Calculated properties

PBE0-D3(BJ)/SMD//B3LYP-D4 with no outer waters predicts that the aqueous conversion of [Ga(C6H12NO4)(H2O)2]²⁺ (octahedral, singlet, ligand bound by 2 alcohol OH, 1 amine N and 1 carboxyl O, protonated at coordinated alcohol O ×2) to [Ga(C6H12NO4)(H2O)3]²⁺ (octahedral, singlet, ligand bound by 1 alcohol OH, 1 amine N and 1 carboxyl O, protonated at alcohol O and coordinated alcohol O) (balanced by liquid water; ligand, in any protonation state: bicinate) (remark: not checked against measurements) has a change in standard Gibbs free energy at 25 °C of 6.4 kJ/mol.

RPBE//rev-vdW-DF2 gives the reaction SiH2I2* → SiHI2* + H* on Si-terminated tetragonal MoSi2(112) precovered with 3.6 (Cp) per nm² (A = 1.65 nm²) (remark: the layer rearranges into a higher form than its reference, and a lower one may exist; the search may have missed a lower arrangement of the layer; the barrier may be too low, as DFT didn't follow the whole path) an activation barrier for the back reaction starting from separately adsorbed products of 0.94 eV and an apparent activation barrier, referenced to the gas-phase reactant of 2.32 eV.

harmonic transition-state theory on RPBE//rev-vdW-DF2 gives the reaction Co(acac)3* + H* → Co(acac)2* + Hacac* on Co/Si-terminated CoSi2(110) (Hacac: acetylacetone (enol), acac: acetylacetonate) (remark: only an estimate, as no saddle converged) a log₁₀(k1/s⁻¹), forward step, per site with θ = 1 for each adsorbed reactant, T = 200 °C of 5.9, a log₁₀(k1/s⁻¹), forward step, per site with θ = 1 for each adsorbed reactant, T = 300 °C of 7.3, a log₁₀(k1/s⁻¹), forward step, per site with θ = 1 for each adsorbed reactant, T = 400 °C of 8.3 and a log10 of the reverse reaction rate per site in s⁻¹ at unit coverages and 300 °C of -3.8.

HSE06 ΔSCF on r2SCAN+rVV10 geometries predicts that an O atom (bonded to C and Hf; accepting an H bond from N; one of 4 alike) of intact adsorbed Hf(OMe)4 on amorphous Si2N2O terminated with 1.7 NH2, 3.4 OH and 3.4 NH per nm² (surface coverage 0.85 nm⁻²) (remark: its lab check passed, but had no case like this; one small patch, and a learned potential made the glass; the surface is metastable, as it has a lower form) has an EB(O 1s) (adsorbate-free surface E_vac = 0, calibrated to one experimental line) of 536.23 eV and a ΔEB(O 1s) relative to the substrate line of -0.09 eV.